PBEsol with its own U and V run on orthorhombic GdScO₃ [Pnma, #62], on the r2SCAN structure finished: m_spin(Gd) = 6.78 μB